Calculated properties

r2SCAN ΔSCF on r2SCAN+rVV10 geometries gives a B atom (in BCl2; bonded to 2 Cl, and to O of the surface) of the adsorbed product of the step BCl3 → BCl2* + Cl* on clean (0001) face of Al2O3 in the alpha phase (surface coverage 0.73 nm⁻²) (remark: not checked against measurements; the product may have lower forms) a B 1s binding-energy shift excluding final-state relaxation, relative to B coordinated to 3 Cl in gaseous BCl3 of 0.68 eV.